Calculated properties

TiN(111), with a full layer of NH in the places of the next N, Al atom (in C2H6Al; bonded to 2 C, and to 2 N of the surface) of the adsorbed product of the step N-H* + AlMe3 → N-AlMe2* + CH4, coverage 1.08 per nm² by PBEsol ΔSCF on r²SCAN+rVV10 geometries (remark: not checked against measurements; an idealized termination; the product may have lower forms) -> core-level Al 2p3/2 binding-energy shift (relative to Al bonded to 3 C in gaseous AlMe3, after adding the adsorbate-free surface's work function) -3.84 eV
amorphous Ta₂O₅ surface with OH at an areal density of 4.7 nm⁻², Al atom (in AlCl2; bonded to 2 Cl, and to 3 O of the surface) of the adsorbed product of the step O-H* + AlCl3 → O-AlCl2* + HCl, coverage 0.79 per nm² by r²SCAN ΔSCF on r²SCAN+rVV10 geometries (remark: not checked against measurements; one small patch, and a learned potential made the glass; the surface is metastable, as it has a lower form; the product may have lower forms) -> Al 2p3/2 core-level shift with respect to Al bound to 3 Cl atoms in gaseous AlCl₃ -3.43 eV, ΔBE_initial(Al 2p3/2) vs. Al bonded to 3 Cl in AlCl₃(g) -2.26 eV, Al 2p3/2 core-level shift minus its initial-state part, relative to Al bonded to 3 Cl in gas-phase AlCl₃ -1.17 eV
hydroxyl-covered (0001) face of alpha-Al₂O₃ bearing 15.3 bridged OH groups per square nanometre, Al atom (in C6H14AlO2; bonded to 2 O, and to 3 O of the surface) of the adsorbed product of the step O-H* + Al(OiPr)3 → O-Al(OiPr)2* + iPrOH, coverage 0.73 per nm² by r²SCAN ΔSCF on r²SCAN+rVV10 geometries (remark: not checked against measurements; the product may have lower forms) -> core-level Al 2p3/2 binding-energy shift (relative to Al bonded to 3 O in gaseous Al(OiPr)3) -1.96 eV, initial-state part of the Al 2p3/2 shift (relative to Al bonded to 3 O in gaseous Al(OiPr)3) -1.00 eV, final-state (screening) part of the Al 2p3/2 shift (relative to Al bonded to 3 O in gaseous Al(OiPr)3) -0.96 eV
bare AlN(10-10), surface Al atom (bonded to 3 N, and to F of the adsorbate; 0.1 Å above the adsorbate-free surface's top heavy atom; one of 2 alike) beside reacted BF3 (split into BF2 (on Al and N) and F (on Al)), coverage 1.08 per nm² by PBEsol ΔSCF on r²SCAN+rVV10 geometries (remark: its lab check passed, but had no case like this; other products may be lower) -> Al 2p3/2 BE shift from the substrate signal 0.87 eV